optB88-vdW//r2SCAN+rVV10 gives the reaction SiH2I2 → SiH2I* + I* at a full inhibitor layer of aniline (bound by aniline → C6H6N* + ½ H2; 5.4 per nm²), less one molecule per cell, on bare Cu(111) (1.48 nm² cell) (remark: not checked against measurements; the top may be a constrained point on the way into the layer) a saddle-point energy relative to the isolated reactants of -0.14 eV. r2SCAN+rVV10 gives the reaction O-[C5H13O2Si]* + Hf(OtBu)4 → O-Hf(OtBu)3* + [C5H13O2Si]OtBu (Hf(OtBu)4 = tetrakis(tert-butoxo)hafnium) at a full inhibitor layer of trimethoxy(propyl)silane (bound by Si(nPr)(OMe)3 + H* → SiC5H13O2* + CH4O; 2.8 per nm²) on amorphous SiO2 with 4.1 OH per nm² (1.45 nm² cell) (remark: not checked against measurements; from a constrained structure, not a true saddle; one patch of a glass that a learned potential made; the slab has a lower form) a saddle-point energy relative to the isolated reactants of 4.25 eV and a transition-state energy relative to the adsorbed state of 5.14 eV.